Q: What does GGA-PBEsol give for a Sb-on-S substitution (Sb_S) (site 1 of 3) in hexagonal digallium trisulfide (space group P61) (1 out of 18) (remark: doubtful)?
A: The substitution energy is 2.08 eV.

Q: What does GGA-PBEsol give for a Fe-on-In substitution (Fe_In) in corundum-type diindium trisulfide (1 out of 16) (remark: doubtful: two programs disagree under PBEsol)?
A: The substitution energy is 1.54 eV.

Task: estimate the r2SCAN+rVV10 result for Ti substituting for Sn in rock-salt SnTe (space group Fm-3m) (1 in 16).
Answer: substitution energy -0.11 eV

Task: estimate the GGA-PBEsol result for a Si-on-B substitution (Si_B) (site 1 of 2) in GaB4P5 (space group Imm2) (1 out of 12).
Answer: substitution energy 1.33 eV

Q: What does GGA-PBEsol give for N substituting for P in Ga4Al2PAs5 (space group R3) (1 in 4)?
A: The substitution energy is 1.02 eV.

Task: estimate the BEEF-vdW result for an Ag-on-Cu substitution (Ag_Cu) in copper monoxide (space group P42/mmc) (1 out of 16) (remark: doubtful: it includes the strain energy of another functional's geometry).
Answer: substitution energy 1.02 eV

Task: estimate the GGA-PBEsol result for a Bi-on-Se substitution (Bi_Se) (site 4 of 4) in Ta3MnSe8 (space group Imm2) (1 out of 16) (remark: not the ground state; doubtful: it includes the strain energy of another functional's geometry).
Answer: substitution energy 1.08 eV

Task: estimate the r²SCAN result for a Pb-on-In substitution (Pb_In) (next to 2 Ir) in SrIrIn4 (space group Pmma) (1 out of 16).
Answer: substitution energy 0.83 eV